PBE run on fcc Ta finished: density of states N(E) averaged over approximately E_F ± 0.2 eV = 1.224 states/eV per atom, average v_F = 5.531 10⁵ m/s, energy relative to the body-centred cubic (bcc) structure = 239.6 meV per atom
PBEsol run on ReSSe, 2D slab finished: min. optical phonon freq. at Γ (imag. as negative) = 152.8 cm-1